Computed values

According to r²SCAN, Sn2CaSrTe4 (space group P2/m) has a mean bond length at the Te site for 6-fold coordination of 3.247 Å.